1. Ir(111) (clean surface), surface Ir atom (bonded to 9 Ir, and to Cl of the adsorbate; 0.1 Å above the adsorbate-free surface's top heavy atom; one of 3 alike) beside intact adsorbed SiHCl3, coverage 0.98 per nm²: r2SCAN on r2SCAN+rVV10 geometries (remark: partly dissociated, with a bond stretched by over 18%; at best metastable, as a reacted form is lower) initial-state Bader charge of Ir (no core hole) 0.09 e, final-state Bader charge of Ir, including the core-hole charge -0.07 e